Simulation summary

[r2SCAN+rVV10] LuFeBr (P-3m1): spontaneous magnetization = 0.20 T, spin polarization P at the Fermi energy = -28 %
[r2SCAN+U] Ba6Co5O15 (P1, triclinic): spontaneous magnetization = 0.095 T
[r2SCAN] Sc2Co3Zn (P63/mmc): spontaneous magnetization = 0.49 T, spin polarization P at the Fermi energy = 2 %
[r2SCAN+rVV10] Cs5GaAs2 (R-3m): spontaneous magnetization = 0.009 T, spin polarization P at the Fermi energy = 21 %
[r2SCAN] HfVCo4 (F-43m, cubic): spontaneous magnetization = 1.08 T, spin polarization P at the Fermi energy = -65 %
[r2SCAN+U] Mn(PO4)(OH) (P-1): spontaneous magnetization = 0.44 T
[r2SCAN] RbK2Gd(AsO4)2 (P-3m1, trigonal): spontaneous magnetization = 0.35 T
[r2SCAN+U] BaLaMnO4 (I4mm, tetragonal): spontaneous magnetization = 0.46 T, spin polarization P at the Fermi energy = 100 %
[r2SCAN+U] Fr2WF6 (I4/mmm, tetragonal): spontaneous magnetization = 0.11 T
[r2SCAN] Hf6FeSi2 (P-62m, hexagonal): spontaneous magnetization = 0.16 T, spin polarization P at the Fermi energy = -22 %
[r2SCAN] Ba3Lu2TcO9 (P-3m1, trigonal): spontaneous magnetization = 0.052 T, spin polarization P at the Fermi energy = 100 %
[r2SCAN+rVV10] Np2I8Br (P1, triclinic): spontaneous magnetization = 0.026 T
[r2SCAN+rVV10] Cs2BaNpSe4 (P2/m): spontaneous magnetization = 0.12 T
[r2SCAN+U] MnTiMoO6 (P42nm): spontaneous magnetization = 0.61 T
[r2SCAN+U+rVV10] C12H20Ca2CuN6O22 (P-1, triclinic): spontaneous magnetization = 0.020 T
[r2SCAN+rVV10] C9H18Cu2N7 (P-1): spontaneous magnetization = 0.036 T